DFT results

Within TASK, N on O's site with added F near the interface of amorphous SiO2 on amorphous InGaZnO4 (model 2) (1.5 Å into the amorphous InGaZnO4 from interface 1) (remark: one site in one model; one charge is only metastable; the glass itself may hold the carrier; includes a wider rearrangement of the stack; an unsure charge correction; its depth differs with its charge; the same calculation in HSE06 missed its lab check) is found to have a thermodynamic transition level ε(+4/+3) relative to the valence band maximum of amorphous InGaZnO$_{4}$ of -0.97 eV.
Within r2SCAN+rVV10, the polar Pca2₁ phase of HfO$_{2}$ with 12.5 cat.% La and compensating vacancies on 3.12% of O sites ((001)-oriented film, ε = -2% (biaxial), one Hf$_{28}$La$_{4}$O$_{62}$ special quasirandom structure, monodomain, x1 along the long cell axis, x3 along P referenced to fluorite) (remark: not checked against measurements; the polar phase is strongly distorted) is found to have a second-order elastic constant C44 of 75 GPa, a second-order elastic constant C55 of 65 GPa and a second-order elastic constant C66 of 97 GPa.
A surface Si atom (bonded to 3 Si, and to O of the adsorbate; 0.6 Å below the adsorbate-free surface's top heavy atom) beside reacted N2O (split into N2 (with no bond to the surface) and O (on Si)) on Si(111) with a full monolayer of H, one bound to each top Si atom (adsorbed at an areal density of 0.87/nm²) was studied in r2SCAN ΔSCF on r2SCAN+rVV10 geometries (remark: other products may be lower), where its E$_{B}$(Si 2p3/2) (adsorbate-free surface E$_{vac}$ = 0, calibrated to one experimental line) equals 104.73 eV, its Si 2p3/2 core-level shift with respect to the substrate line equals 0.74 eV, its Si 2p3/2 CLS in the initial-state approximation, relative to the substrate peak equals 0.39 eV and its final-state component of the Si 2p3/2 CLS (referenced to the substrate line) equals 0.35 eV.
Within RPBE ΔSCF on r2SCAN+rVV10 geometries, a Sn atom (bonded to 4 N, and to 2 Al and 2 Ru of the surface) of intact adsorbed Sn(NMe2)4 on bare RuAl(110) (coverage 1.00 per nm²) (remark: not checked against measurements; partly dissociated, with a bond stretched by over 18%; at best metastable, as a reacted form is lower) is found to have a core-level Sn 3d5/2 binding-energy shift (relative to Sn bonded to 4 N in gaseous Sn(NMe2)4, after adding the adsorbate-free surface's work function) of -1.20 eV.
Within HSE06, an O atom (bonded to 2 Si at 1.63 Å with an angle of 155°; 1.0 Å into the amorphous SiO2 from the interface) in a stack of amorphous SiO$_{2}$ with an amorphous La$_{2}$O$_{3}$ overlayer (remark: one small model of the interface) is found to have a ground-state intrinsic atomic orbital (IAO) charge on the oxygen atom of -0.93 e.
Within ωB97M-V//ωB97X-D3(BJ), the gas-phase dissociation GeCl4(NMe3)⁻ (in loosely held pieces) → GeCl3(NMe3)⁻ (as loosely held pieces) + Cl (remark: not checked against measurements) is found to have a dissociation energy D_0 of 1.94 eV.
Within detailed balance with unit sticking on optB88-vdW//rev-vdW-DF2, HI adsorbed on Ir(111) (remark: the same calculation in rev-vdW-DF2 missed its lab check on binding energies; some starts fell apart, so it may be short-lived) is found to have a log10(k$_{des}$/s⁻¹) at 200 °C of 7.6, a log10(k$_{des}$/s⁻¹) at 300 °C of 8.8 and a log10(k$_{des}$/s⁻¹) at 400 °C of 9.5.
Within RPBE//rev-vdW-DF2, the reaction Ru(acac)3(g) + 2 SiH3Cl(g) → RuSi(s) + 3 CH3CHO(g) + 2 CH3CCH(g) + SiCl2(g) + 3 CO(g) + 7/2 H2(g) (acac: acetylacetonate) (remark: this method missed its lab check, putting depositions too far uphill) is found to have an electronic reaction energy ΔE$_{r}$ of 6.30 eV, a Gibbs free energy change at 200 °C for gaseous reactants and products each at 1 bar of -1.71 eV, a Gibbs free energy change at 300 °C for gaseous reactants and products each at 1 bar of -3.18 eV and a Gibbs free energy change at 400 °C for gaseous reactants and products each at 1 bar of -4.65 eV.
A C atom (in C2H5Al; bonded to 2 H, C and Al) of the adsorbed product of the step O-H* + O-AlEt2* → (O)2AlEt* + C2H6 (earlier: AlEt3 monomer binds at O-H and loses Et as C2H6) on hydroxylated (0001) surface of α-Al$_{2}$O$_{3}$ with a bridging OH density of 15.3 nm⁻² (adsorbed at an areal density of 0.73/nm²) was studied in PBEsol ΔSCF on r2SCAN+rVV10 geometries (remark: its lab check passed, but had no case like this; the product may have lower forms), where its E$_{B}$(C 1s) (adsorbate-free surface E$_{vac}$ = 0, calibrated to one experimental line) equals 288.23 eV.
Within r²SCAN, an antimony atom occupying a nitrogen lattice site in β-silicon nitride (on N bonded to 3 Si at 1.74 Å on average, magnetization 1 μB per cell at charge +1 and 0 μB per cell at charge 0) (remark: it has rearranged away from the named sites; one charge is never the lowest (negative U); from an extrapolated curve; such barriers missed their lab check, and real ones can be far lower) is found to have a classical activation energy for hole capture at charge 0, from the CC diagram of 0.02 eV.
the magnesium copper silicide Mg$_{2}$Cu$_{3}$Si (#194) was studied in RPBE + Boltzmann transport (remark: the same calculation in r2SCAN missed its lab check), where its a-axis phonon-limited resistivity at 373 K equals 15.8 μΩ·cm, its electrical resistivity due to phonon scattering at 373 K, current along c equals 6.89 μΩ·cm and its direction-averaged phonon-limited resistivity at 373 K equals 11.0 μΩ·cm.
Within a collision-limit estimate on ωB97M-V//PBE0-D3(BJ) with Lindemann falloff, the gas-phase reaction Ru(cod)(CO)3 → Ru(CO)3 + cod (cod: 1,5-cyclooctadiene) (remark: not checked against measurements) is found to have a lg(k$_{upper}$ / s⁻¹) at 300 °C, 100 Pa of N$_{2}$ of -1.5.
Within r2SCAN+rVV10, a 2-atom Rh cluster on TiN(111) capped by 1 ML NH occupying the N sites of the following layer (adsorption only, no surface reaction) (remark: this method missed its lab check; rests on an intact structure that is metastable against reacting with the surface; an idealized termination; the flat form isn't level) is found to have an energy of the heaped or upright form less the flat-lying form of 0.34 eV.
The reaction Ga(hfac)* + F* + Hhfac(g) → Ga(hfac)2* + HF(g) at the added Ga atom (originally bonded to 6 F) on (01$\bar{1}$2) GaF$_{3}$ with one additional GaF$_{3}$ unit (2.01 nm² supercell) was studied in RPBE//r2SCAN+rVV10 (remark: not checked against measurements), where its ligand uptake energy (negative = exothermic) equals 0.09 eV.
Within r2SCAN+rVV10 + transition-state theory with a kT/h prefactor, a regular Al-O bond near the interface of Al2O3 on Al0.25Ga0.75N(0001) (1.6 Å into the amorphous Al2O3 from interface 1, the Ga face, (0001), of Al0.25Ga0.75N against Al2O3, total charge 0, reaction: among the atoms of Al-O + H2O, a step that breaks Ga-O, O-Al, O-Al, Al-O and O-H and forms Ga-O, Al-O, O-H, O-Al, Al-O, Al-O and Al-O) (remark: one path at one site in one model; a more direct path may be much lower; more than one step, with one saddle converged; not checked against measurements) is found to have a decadic logarithm of the forward rate constant in 1/s, corrected for zero-point energy, at 125 °C of 5.4, a decadic logarithm of the forward rate constant in 1/s, corrected for zero-point energy, at 400 °C of 8.7, a base-10 logarithm of the reverse rate constant (s⁻¹) including zero-point energy at 125 °C of -3.2 and a base-10 logarithm of the reverse rate constant (s⁻¹) including zero-point energy at 400 °C of 3.6.
Within r2SCAN-D4//ωB97X-D3(BJ) (ωB97X-V for some structures), the gas-phase oxidative addition Ru(cymene) + H2 → RuH2(cymene) (cymene: p-cymene) (remark: the same calculation in ωB97M-V missed its lab check on activation energies; DFT didn't confirm the whole path) is found to have a relative enthalpy of the triplet transition state for step 2 of 2 at 298 K (separated reactants = 0) of -93.9 kJ/mol.
Within r2SCAN+rVV10, a freestanding AlN thin film with (10$\bar{1}$0) orientation and 6 cation layers derived from the wurtzite structure (P63mc) (2×1 supercell, 2 HF adsorbed on each surface per 31 Å² cell) (remark: not checked against measurements) is found to have a fraction of the bulk polar displacement present at the slab centre, along the bulk polar direction of 100 %, an in-plane cation–anion polar displacement magnitude δ$_{∥}$ at the film center of 0.588 angstrom and an out-of-plane cation–anion polar displacement magnitude δ$_{⊥}$ at the film center of 0.000 angstrom.
Within PBEsol on r2SCAN geometries, Ni migration by the vacancy mechanism in MoSi2 (I4/mmm) (on Mo's site, paired with a vacancy of Mo) (remark: the same calculation in r2SCAN missed its lab check; may not be converged with the cell's size; an upper bound) is found to have a diffusion activation energy at constant vacancy concentration of 5.83 eV.
A Zn atom (bonded to 4 O; 3.92 Å from the defect) at an O vacancy holding one H (charge +1; as H on metal; the missing O was bonded to 1 In, 1 Ga and 2 Zn; nearest metals Ga at 2.0 Å, Zn at 2.2 Å, Zn at 2.4 Å, In at 3.0 Å and Ga at 3.1 Å) in InGaZnO$_{4}$ with an amorphous structure was studied in HSE06 on r2SCAN geometries (remark: such values missed their lab check; a learned potential made the glass), where its ⁶⁷Zn quadrupolar coupling constant C_Q equals 28.4 MHz.
the gas-phase dissociative electron attachment e⁻ + PCl2(OEt) → PCl2 + OEt⁻ was studied in CCSD(T)//ωB97X-D3(BJ) (remark: not checked against measurements), where its thermodynamic threshold (T = 0 K) equals 2.15 eV.
Within ωB97M-V//ωB97X-D3(BJ), gaseous IrO2I2 (name: diiododioxoiridium) (remark: not checked against measurements; unsure, as CCSD(T) disagrees; the double hybrid and the other functionals disagree) is found to have a first vertical ionization energy of 9.27 eV.
an O vacancy near the interface of amorphous HfO2 on amorphous In3GaZn2O8 (0.4 Å into the amorphous HfO2 from interface 1, at a site bonded to 2 Hf + 1 In + 1 Zn) was studied in HSE06 (remark: one site in one model; shallow levels aren't counted; includes a wider rearrangement of the stack; a lower structure may be missing), where its equilibrium charge state for E$_{F}$ = E$_{VBM}$ of a-In$_{3}$GaZn$_{2}$O$_{8}$ equals 2 e and its charge state of lowest formation energy at the conduction band minimum of amorphous In$_{3}$GaZn$_{2}$O$_{8}$ equals 0.00 e.
the gas-phase reaction BH3 → BH2 + H was studied in ωB97M-V//PBE0-D3(BJ) (remark: not checked against measurements), where its reaction enthalpy at 298 K equals 444.8 kJ/mol.
Within r2SCAN-D4//ωB97X-D3(BJ), InH$_{2}$(PH$_{3}$) → InH$_{2}$ + PH$_{3}$ (gas phase) (remark: not checked against measurements) is found to have a bond dissociation energy at 0 K of 0.39 eV.